amorphous Sb43S57; r2SCAN+rVV10 (remark: a learned potential made the glass; this method failed its lab check; its conductivities tend to be low); Allen–Feldman (AF) thermal conductivity at T = 300 K 0.205 W m-1 K-1; thermal diffusivity κ/(ρc) at 300 K 0.149 mm²/s
melt-quenched amorphous Se62As38; r2SCAN+rVV10 (remark: a learned potential made the glass; this method failed its lab check; its conductivities tend to be low); Allen–Feldman (AF) thermal conductivity at T = 300 K 0.154 W m-1 K-1; thermal diffusivity κ/(ρc) at 300 K 0.114 mm²/s